DFT results

Q: What does MS1 give for tetragonal ZrGaSn2 (I4/mmm) (remark: doubtful: it includes the strain energy of another functional's geometry)?
A: The formation energy is -0.32 eV/atom.

Task: estimate the HISS+SOC result for tetragonal ScZr4TiGe4 (P4/m).
Answer: cell volume per atom 18.7 Å^3/atom

Task: estimate the GGA-PBEsol result for Pb4S3Te (C2/c).
Answer: theoretical Eg 0.30 eV

Task: estimate the GGA-PBEsol result for monoclinic Sc3As2Se (C2/c).
Answer: density of states within about 0.4 eV of the Fermi energy 0.330 states/eV per atom and energy per atom referenced to the Immm atomic arrangement -0.266 meV atom⁻¹